Relaxed structures from a DFT study of interstitial Ta at the 90° Shockley partial in Si (Fd-3m)

They can include metastable forms and reference structures, such as a clean host or a free molecule. Learned potentials proposed many of the starting structures, and made any amorphous part.

The defect in the dipole's cell (Si576Ta, charge -1), relaxed in r2SCAN:
577
Lattice="18.8433 -18.9121 -0.0004 21.0148 18.9121 -0.0003 0 0 15.3992" pbc="T T T"
Si 16.573 -15.342 0.043
Si 16.466 -12.984 0.02
Si 23.085 -12.99 0.042
Si 18.678 -12.199 0.025
Si 25.257 -12.155 0.044
Si 11.93 -9.855 0.014
Si 25.22 -9.822 0.005
Si 7.474 -6.662 0.037
Si 9.703 -5.793 0.036
Si 31.814 -2.826 0.001
Si 35.381 2.768 0.036
Si 30.761 3.353 0.015
Si 30.729 5.776 0.013
Si 32.957 6.659 0.018
Si 26.252 9.054 0.005
Si 28.494 9.851 0.019
Si 21.755 12.214 0.016
Si 17.352 13.003 0.003
Si 23.971 13 0.031
Si 17.269 15.354 0.025
Si 19.445 16.163 0.042
Si 21.015 -16.151 0.073
Si 9.694 -3.377 0.06
Si 5.075 -2.75 0.086
Si 31.671 -0.431 0.058
Si 38.028 -0.384 0.08
Si 2.504 0.405 0.141
Si 35.803 0.423 0.066
Si 8.646 2.901 0.128
Si 4.346 3.569 0.088
Si 23.878 15.36 0.06
Si 4.754 -0.392 0.231
Si 9.091 0.622 0.524
Si 11.354 0.632 1.43
Si 15.727 -0.395 1.71
Si 13.142 -3.477 1.827
Si 15.439 -2.742 1.834
Si 17.982 0.397 1.788
Si 18.273 2.746 1.836
Si 11.772 2.914 1.791
Si 13.985 3.602 1.816
Si 13.104 -13.013 1.947
Si 15.327 -12.206 1.942
Si 15.295 -9.838 1.918
Si 21.939 -9.849 1.927
Si 28.518 -9.789 1.889
Si 17.524 -9.054 1.916
Si 10.813 -9.033 1.942
Si 24.132 -9.044 1.928
Si 30.741 -6.767 1.922
Si 17.551 -6.692 1.885
Si 24.142 -6.705 1.903
Si 10.824 -6.628 1.949
Si 32.926 -5.962 1.908
Si 13.079 -5.858 1.876
Si 19.781 -5.902 1.89
Si 26.342 -5.937 1.9
Si 26.404 -3.608 1.89
Si 32.867 -3.631 1.924
Si 19.887 -3.543 1.863
Si 35.015 -2.757 1.946
Si 22.12 -2.739 1.876
Si 22.362 -0.387 1.853
Si 24.607 0.415 1.88
Si 24.951 2.758 1.885
Si 27.249 3.506 1.929
Si 20.508 3.552 1.861
Si 14.049 5.942 1.854
Si 20.624 5.912 1.883
Si 27.328 5.878 1.926
Si 29.599 6.617 1.934
Si 16.255 6.71 1.873
Si 22.858 6.703 1.899
Si 9.686 6.806 1.873
Si 29.609 9.023 1.941
Si 16.279 9.054 1.899
Si 22.895 9.065 1.918
Si 11.901 9.824 1.888
Si 25.128 9.849 1.931
Si 18.477 9.858 1.908
Si 18.444 12.211 1.93
Si 20.643 13.005 1.944
Si 17.706 -16.141 1.978
Si 19.9 -15.349 1.991
Si 19.789 -12.995 1.957
Si 21.984 -12.201 1.961
Si 6.32 -5.89 1.967
Si 6.25 -3.517 2.001
Si 28.598 -2.881 1.967
Si 8.469 -2.651 2.019
Si 34.788 -0.394 2.001
Si 39.063 0.415 2.022
Si 31.994 2.657 1.965
Si 5.443 2.769 2.024
Si 34.203 3.532 1.96
Si 7.569 3.665 2.04
Si 7.508 5.997 1.975
Si 25.107 12.218 1.953
Si 20.548 15.36 1.969
Si 22.745 16.153 1.99
Si 1.444 -0.396 2.059
Si 32.568 0.337 2.062
Si 5.816 0.422 2.185
Si 29.36 -0.596 2.36
Si 8.092 -0.312 2.381
Si 12.368 -0.304 3.425
Si 14.657 0.407 3.609
Si 12.021 -2.648 3.743
Si 19.042 -0.399 3.728
Si 14.99 2.752 3.733
Si 10.772 3.764 3.741
Si 18.634 -9.844 3.846
Si 14.163 -9.055 3.839
Si 20.847 -9.051 3.848
Si 27.416 -9.045 3.819
Si 14.19 -6.673 3.806
Si 20.871 -6.693 3.82
Si 27.413 -6.727 3.823
Si 29.627 -6.032 3.837
Si 16.442 -5.906 3.804
Si 23.083 -5.89 3.825
Si 16.539 -3.542 3.768
Si 23.184 -3.535 3.805
Si 18.796 -2.753 3.781
Si 25.403 -2.746 3.816
Si 31.336 -0.599 3.836
Si 25.68 -0.396 3.795
Si 21.282 0.412 3.765
Si 28.371 2.661 3.845
Si 21.588 2.762 3.788
Si 17.211 3.541 3.764
Si 23.849 3.554 3.809
Si 17.319 5.898 3.793
Si 23.96 5.916 3.825
Si 10.779 6.069 3.785
Si 12.996 6.748 3.784
Si 19.534 6.701 3.81
Si 26.214 6.69 3.846
Si 13.001 9.068 3.809
Si 19.569 9.06 3.831
Si 15.194 9.853 3.821
Si 21.785 9.852 3.845
Si 15.163 12.191 3.846
Si 21.015 -16.152 3.924
Si 16.564 -15.349 3.897
Si 16.461 -12.99 3.872
Si 23.085 -12.992 3.892
Si 18.673 -12.203 3.877
Si 25.255 -12.156 3.895
Si 11.926 -9.861 3.865
Si 25.221 -9.824 3.857
Si 7.475 -6.663 3.886
Si 9.704 -5.793 3.886
Si 29.655 -3.727 3.86
Si 9.695 -3.377 3.909
Si 31.802 -2.889 3.855
Si 5.076 -2.75 3.937
Si 38.002 -0.388 3.947
Si 27.937 0.317 3.932
Si 35.372 2.754 3.892
Si 30.722 3.362 3.868
Si 4.346 3.568 3.939
Si 30.714 5.778 3.862
Si 32.946 6.651 3.869
Si 26.249 9.065 3.858
Si 28.494 9.849 3.869
Si 21.756 12.211 3.867
Si 17.344 13.007 3.856
Si 23.972 12.998 3.881
Si 17.25 15.357 3.88
Si 23.88 15.358 3.911
Si 19.431 16.162 3.894
Si 2.505 0.404 3.997
Si 35.763 0.405 3.953
Si 8.648 2.9 3.978
Si 4.755 -0.393 4.084
Si 9.096 0.622 4.372
Si 11.358 0.632 5.278
Si 15.726 -0.395 5.564
Si 17.981 0.397 5.647
Si 11.774 2.914 5.64
Si 28.518 -9.793 5.737
Si 30.734 -6.786 5.747
Si 17.547 -6.697 5.735
Si 13.078 -5.859 5.726
Si 19.777 -5.905 5.74
Si 26.353 -5.918 5.743
Si 26.432 -3.582 5.736
Si 13.141 -3.477 5.678
Si 19.882 -3.545 5.713
Si 15.438 -2.743 5.685
Si 22.113 -2.739 5.725
Si 22.343 -0.384 5.692
Si 24.581 0.407 5.698
Si 18.272 2.746 5.69
Si 24.947 2.751 5.731
Si 13.986 3.602 5.665
Si 20.508 3.552 5.715
Si 14.05 5.941 5.705
Si 20.623 5.911 5.735
Si 16.255 6.71 5.718
Si 9.685 6.803 5.723
Si 16.278 9.055 5.741
Si 11.902 9.812 5.736
Si 17.705 -16.144 5.827
Si 19.899 -15.35 5.84
Si 13.085 -13.039 5.795
Si 19.789 -12.995 5.807
Si 15.311 -12.221 5.791
Si 21.984 -12.199 5.811
Si 15.287 -9.849 5.767
Si 21.942 -9.846 5.777
Si 17.517 -9.061 5.766
Si 10.81 -9.035 5.792
Si 24.135 -9.037 5.777
Si 24.152 -6.695 5.753
Si 10.823 -6.629 5.799
Si 32.908 -5.957 5.773
Si 6.321 -5.891 5.816
Si 32.855 -3.622 5.799
Si 28.627 -2.834 5.759
Si 34.992 -2.744 5.8
Si 29.026 -0.528 5.821
Si 34.598 -0.395 5.827
Si 31.936 2.632 5.795
Si 27.249 3.5 5.754
Si 34.165 3.497 5.805
Si 27.323 5.873 5.768
Si 7.508 5.995 5.825
Si 29.592 6.615 5.787
Si 22.857 6.702 5.752
Si 29.607 9.021 5.793
Si 22.895 9.065 5.77
Si 18.476 9.857 5.757
Si 25.126 9.852 5.785
Si 18.442 12.211 5.778
Si 25.107 12.22 5.804
Si 20.642 13.003 5.792
Si 20.545 15.359 5.815
Si 22.742 16.151 5.838
Si 6.252 -3.518 5.85
Si 8.47 -2.651 5.868
Si 1.44 -0.399 5.911
Si 32.256 0.262 5.853
Si 39.055 0.411 5.874
Si 5.444 2.768 5.874
Si 7.57 3.664 5.89
Si 5.824 0.422 6.033
Si 8.097 -0.312 6.229
Si 12.366 -0.304 7.276
Si 14.654 0.408 7.461
Si 16.539 -3.543 7.618
Si 18.797 -2.753 7.634
Si 12.021 -2.648 7.593
Si 19.052 -0.4 7.585
Si 25.598 -0.393 7.635
Si 27.821 0.321 7.591
Si 21.298 0.409 7.625
Si 14.989 2.752 7.585
Si 21.592 2.76 7.642
Si 17.209 3.544 7.614
Si 10.772 3.762 7.591
Si 17.317 5.901 7.642
Si 10.779 6.067 7.635
Si 12.997 6.745 7.636
Si 16.556 -15.354 7.741
Si 16.456 -12.995 7.719
Si 23.085 -12.992 7.741
Si 18.67 -12.205 7.724
Si 25.255 -12.157 7.743
Si 11.923 -9.866 7.713
Si 18.632 -9.846 7.695
Si 25.22 -9.825 7.704
Si 14.16 -9.058 7.688
Si 20.845 -9.052 7.697
Si 27.414 -9.048 7.665
Si 7.475 -6.663 7.737
Si 14.189 -6.675 7.656
Si 20.87 -6.695 7.669
Si 27.412 -6.731 7.663
Si 29.629 -6.056 7.663
Si 16.441 -5.907 7.654
Si 23.081 -5.891 7.673
Si 9.704 -5.793 7.736
Si 29.63 -3.758 7.652
Si 23.18 -3.537 7.654
Si 31.747 -2.852 7.716
Si 25.395 -2.747 7.653
Si 28.343 2.646 7.674
Si 35.36 2.749 7.731
Si 30.704 3.344 7.712
Si 23.855 3.547 7.66
Si 30.706 5.766 7.714
Si 23.963 5.911 7.677
Si 32.939 6.644 7.717
Si 19.533 6.702 7.66
Si 26.216 6.685 7.692
Si 13 9.065 7.659
Si 19.568 9.06 7.68
Si 26.249 9.061 7.708
Si 15.197 9.841 7.668
Si 21.784 9.852 7.695
Si 28.493 9.85 7.719
Si 15.167 12.173 7.685
Si 21.756 12.211 7.715
Si 17.341 13.008 7.701
Si 23.971 12.999 7.731
Si 17.252 15.361 7.718
Si 19.43 16.162 7.739
Si 21.017 -16.152 7.772
Si 9.696 -3.377 7.759
Si 5.076 -2.751 7.785
Si 31.182 -0.569 7.828
Si 37.954 -0.392 7.773
Si 2.517 0.405 7.838
Si 35.69 0.392 7.752
Si 8.648 2.899 7.827
Si 4.347 3.569 7.787
Si 23.88 15.357 7.759
Si 4.764 -0.393 7.93
Si 9.095 0.621 8.224
Si 11.356 0.632 9.13
Si 29.036 -0.56 9.324
Si 15.725 -0.395 9.414
Si 13.141 -3.477 9.527
Si 15.438 -2.742 9.536
Si 17.98 0.397 9.496
Si 18.272 2.747 9.539
Si 11.773 2.914 9.491
Si 13.985 3.601 9.517
Si 13.091 -13.029 9.642
Si 15.317 -12.215 9.639
Si 15.29 -9.845 9.616
Si 21.944 -9.843 9.626
Si 28.518 -9.792 9.584
Si 17.52 -9.058 9.615
Si 10.811 -9.034 9.641
Si 24.139 -9.034 9.625
Si 30.732 -6.778 9.587
Si 17.549 -6.695 9.584
Si 24.157 -6.69 9.6
Si 10.823 -6.629 9.649
Si 32.915 -5.971 9.606
Si 13.078 -5.858 9.576
Si 19.779 -5.903 9.589
Si 26.361 -5.914 9.584
Si 26.436 -3.576 9.575
Si 32.866 -3.642 9.612
Si 19.884 -3.544 9.565
Si 28.646 -2.86 9.554
Si 35 -2.755 9.644
Si 22.117 -2.737 9.577
Si 22.358 -0.384 9.563
Si 24.602 0.405 9.582
Si 31.957 2.64 9.641
Si 24.952 2.75 9.589
Si 27.254 3.494 9.598
Si 20.508 3.552 9.565
Si 14.05 5.94 9.557
Si 20.623 5.911 9.585
Si 27.326 5.868 9.615
Si 29.593 6.616 9.636
Si 16.255 6.71 9.57
Si 22.857 6.702 9.6
Si 9.685 6.804 9.572
Si 29.607 9.022 9.642
Si 16.278 9.054 9.593
Si 22.895 9.065 9.619
Si 11.901 9.818 9.584
Si 18.476 9.857 9.605
Si 25.126 9.852 9.633
Si 18.442 12.211 9.622
Si 20.642 13.004 9.639
Si 17.706 -16.142 9.668
Si 19.9 -15.348 9.686
Si 19.79 -12.993 9.654
Si 21.986 -12.197 9.659
Si 6.321 -5.891 9.666
Si 6.251 -3.518 9.7
Si 8.47 -2.651 9.718
Si 1.442 -0.398 9.739
Si 34.647 -0.402 9.692
Si 32.351 0.284 9.693
Si 39.06 0.412 9.683
Si 5.444 2.769 9.723
Si 34.179 3.51 9.65
Si 7.57 3.664 9.739
Si 7.509 5.995 9.674
Si 25.106 12.22 9.654
Si 20.546 15.358 9.661
Si 22.743 16.152 9.685
Si 5.822 0.422 9.883
Si 8.096 -0.313 10.08
Si 12.365 -0.304 11.127
Si 28.055 0.303 11.321
Si 14.654 0.407 11.312
Si 12.02 -2.648 11.443
Si 19.047 -0.398 11.437
Si 14.989 2.752 11.435
Si 10.772 3.763 11.441
Si 18.637 -9.841 11.544
Si 14.165 -9.052 11.537
Si 20.85 -9.048 11.546
Si 27.42 -9.04 11.512
Si 14.191 -6.671 11.505
Si 20.876 -6.69 11.518
Si 27.42 -6.72 11.507
Si 29.633 -6.018 11.5
Si 16.443 -5.904 11.504
Si 23.089 -5.887 11.521
Si 29.67 -3.707 11.484
Si 16.54 -3.541 11.468
Si 23.194 -3.53 11.502
Si 18.798 -2.752 11.484
Si 25.417 -2.74 11.494
Si 25.75 -0.395 11.464
Si 21.29 0.412 11.476
Si 28.398 2.658 11.504
Si 21.59 2.762 11.493
Si 17.21 3.543 11.464
Si 23.853 3.552 11.509
Si 17.318 5.9 11.492
Si 23.962 5.915 11.526
Si 10.778 6.069 11.485
Si 12.995 6.749 11.487
Si 19.533 6.702 11.51
Si 26.216 6.685 11.536
Si 13 9.071 11.506
Si 19.568 9.061 11.529
Si 15.197 9.847 11.519
Si 21.784 9.853 11.544
Si 15.168 12.182 11.534
Si 17.348 13.003 11.549
Si 21.015 -16.151 11.62
Si 16.569 -15.345 11.588
Si 16.464 -12.987 11.567
Si 23.086 -12.99 11.59
Si 18.676 -12.2 11.573
Si 25.257 -12.153 11.592
Si 11.928 -9.857 11.563
Si 25.224 -9.82 11.553
Si 7.475 -6.663 11.587
Si 9.704 -5.794 11.585
Si 9.695 -3.377 11.609
Si 31.831 -2.903 11.561
Si 5.076 -2.75 11.634
Si 38.02 -0.387 11.604
Si 35.79 0.411 11.569
Si 35.377 2.759 11.575
Si 30.74 3.369 11.555
Si 4.346 3.57 11.636
Si 30.722 5.784 11.563
Si 32.953 6.657 11.566
Si 26.25 9.062 11.556
Si 28.494 9.849 11.57
Si 21.756 12.212 11.564
Si 23.971 12.999 11.58
Si 17.257 15.353 11.566
Si 23.88 15.359 11.608
Si 19.436 16.161 11.586
Si 31.458 -0.603 11.697
Si 2.504 0.405 11.682
Si 8.647 2.9 11.677
Si 4.755 -0.392 11.777
Si 9.093 0.622 12.074
Si 29.402 -0.6 12.97
Si 11.354 0.632 12.98
Si 15.724 -0.396 13.265
Si 17.979 0.398 13.348
Si 11.772 2.914 13.341
Si 28.518 -9.788 13.433
Si 30.742 -6.763 13.418
Si 17.553 -6.69 13.434
Si 13.079 -5.858 13.426
Si 19.784 -5.9 13.438
Si 26.346 -5.934 13.43
Si 26.407 -3.604 13.428
Si 13.141 -3.476 13.377
Si 19.891 -3.541 13.412
Si 28.603 -2.877 13.374
Si 15.438 -2.742 13.385
Si 22.127 -2.737 13.423
Si 22.389 -0.386 13.388
Si 24.65 0.41 13.382
Si 18.271 2.747 13.39
Si 24.961 2.755 13.432
Si 27.262 3.491 13.424
Si 13.984 3.603 13.367
Si 20.507 3.553 13.415
Si 14.049 5.943 13.406
Si 20.623 5.913 13.435
Si 16.255 6.71 13.419
Si 9.686 6.807 13.422
Si 16.279 9.053 13.441
Si 11.901 9.826 13.432
Si 17.707 -16.14 13.521
Si 19.902 -15.348 13.538
Si 13.108 -13.008 13.493
Si 19.79 -12.993 13.505
Si 15.331 -12.202 13.489
Si 21.985 -12.2 13.509
Si 15.297 -9.835 13.466
Si 21.941 -9.848 13.476
Si 17.526 -9.052 13.465
Si 10.813 -9.033 13.491
Si 24.134 -9.042 13.475
Si 24.145 -6.703 13.451
Si 10.824 -6.627 13.499
Si 32.932 -5.974 13.473
Si 6.319 -5.89 13.516
Si 32.881 -3.646 13.492
Si 6.249 -3.517 13.55
Si 35.023 -2.759 13.499
Si 34.816 -0.393 13.516
Si 32.609 0.349 13.483
Si 39.066 0.415 13.547
Si 32.001 2.663 13.477
Si 34.208 3.537 13.501
Si 27.334 5.869 13.453
Si 7.509 5.998 13.523
Si 29.601 6.616 13.486
Si 22.857 6.704 13.451
Si 29.61 9.023 13.493
Si 22.894 9.066 13.469
Si 25.127 9.849 13.483
Si 18.477 9.857 13.456
Si 18.445 12.21 13.474
Si 25.106 12.219 13.504
Si 20.644 13.005 13.49
Si 20.549 15.36 13.511
Si 22.745 16.153 13.535
Si 8.468 -2.651 13.568
Si 1.446 -0.396 13.597
Si 5.443 2.77 13.573
Si 7.569 3.666 13.589
Si 5.816 0.422 13.732
Si 8.091 -0.312 13.929
Si 12.363 -0.304 14.976
Si 14.651 0.408 15.16
Si 16.542 -3.54 15.317
Si 18.802 -2.751 15.331
Si 12.019 -2.648 15.293
Si 19.062 -0.399 15.277
Si 25.644 -0.38 15.345
Si 21.315 0.408 15.311
Si 14.988 2.752 15.284
Si 21.596 2.76 15.337
Si 17.208 3.545 15.314
Si 10.771 3.764 15.291
Si 17.317 5.903 15.343
Si 10.778 6.07 15.335
Si 12.994 6.753 15.335
Si 18.637 -9.84 15.395
Si 14.167 -9.051 15.388
Si 20.85 -9.048 15.396
Si 27.419 -9.048 15.365
Si 14.192 -6.67 15.355
Si 20.875 -6.69 15.368
Si 27.39 -6.726 15.365
Si 29.63 -6.113 15.37
Si 16.445 -5.903 15.353
Si 23.086 -5.888 15.373
Si 29.675 -3.819 15.375
Si 23.193 -3.532 15.354
Si 25.417 -2.744 15.358
Ta 29.405 -1.324 15.37
Si 27.832 0.491 15.378
Si 28.38 2.757 15.385
Si 23.857 3.549 15.355
Si 23.965 5.912 15.373
Si 19.532 6.704 15.359
Si 26.223 6.673 15.387
Si 12.999 9.076 15.358
Si 19.568 9.062 15.38
Si 15.202 9.836 15.372
Si 21.784 9.854 15.395
Si 15.177 12.166 15.392
